Computed values

KLaTi₂O₆ (space group Amm2), uniaxial strain ∥ [001]: +2% by GGA-PBE (remark: without LO-TO splitting) → ω_max(Γ) 715 1/cm
InAl₃P₂As₂ (space group R3m) by PET-MAD-S 1.6 (machine-learned potential) → average volume per atom 23.0 Å3/atom
YScAlN₃ (space group P3m1) by r²SCAN → Debye temperature (elastic) 726.5 K
InNbS4 (space group P-6m2), +2.4% biaxial strain in the (0001) plane, other dimensions held by DFT-LDA → DOS near E_F (about ±0.2 eV) 1.151 states/eV per atom
NbWS2Se2 (space group P-6m2) by rVV10 → DOS near E_F (about ±0.2 eV) 0.484 states/eV per atom
SrIn2 (space group P6/mmm) by DFT-LDA (remark: doubtful: it relaxed to a cell whose proportions differ from the given one's by over 8%) → average volume per atom 27.9 Å3/atom
CrMoC2 (space group R-3m), +2% biaxial strain in the (0001) plane, other dimensions held by GGA-PBE → DOS near E_F (about ±0.2 eV) 0.505 states/eV per atom, Fermi-surface average of v_F 3.693 10⁵ m/s, spin polarization ratio near the Fermi energy 23.31 %, maximum local spin moment 1.954 μB, elastic strain energy 15.68 meV/atom, average of the two in-plane principal stresses (tension taken as positive) 12.63 GPa
In5Sc3N8 (space group Cmm2) by PET-MAD-S 1.6 (machine-learned potential) (remark: without LO-TO splitting) → ω_max(Γ) 620 1/cm
Co₃Cu₄Al (space group P3m1) by SevenNet-0 (machine-learned potential) → average volume per atom 11.9 Å3/atom
Ba₂TiSnO₆ (space group Amm2), with the lattice vectors of Pb₂TiSnO₆ by GGA-PBE (remark: without LO-TO splitting) → ω_max(Γ) 727 1/cm
boron nitride (BN) (space group Fmm2) by HSE03 → theoretical VBM–CBM gap 4.38 eV; vs measured: BN (hexagonal, P63/mmc): band gap 5.9 eV (direct)
RePt3SSe7 (space group P3m1) by PET-OMat-S (machine-learned potential) (remark: doubtful: it includes the strain energy of another functional's geometry) → ΔE_f -0.28 eV/atom